Simulation summary

We ran PBEsol+DMFT on MnRhF$_{6}$ (R-3) (remark: not the ground state) and found that its largest lasting moment of a d shell in the paramagnet is 3.885 μB and its largest instantaneous moment of a d shell is 3.933 μB.
When InAu$_{2}$Sb (Pm) (-0.75% uniaxial strain along [010]) is calculated with DFT (PBEsol) (remark: without LO-TO splitting), the highest zone-center phonon frequency is 142 cm-1.